First-principles data

SnK2H6 in P-3m1, No. 164 was studied in rMS-RPBEl, where its electron effective mass m* equals 0.43 mₑ.